HSE06 on r²SCAN geometries predicts that an O atom (bonded to 1 Ga and 2 Zn; 3.66 Å from the defect) at interstitial H (charge +1; as a hydroxyl; nearest metals Zn at 2.6 Å, In at 2.6 Å, In at 2.7 Å, Ga at 3.4 Å and Ga at 3.4 Å) in amorphous InGaZnO4 (cooled at 270 K/ps) (remark: such values missed their lab check; a learned potential made the glass) has a NQCC C_Q for ¹⁷O of 5.64 MHz.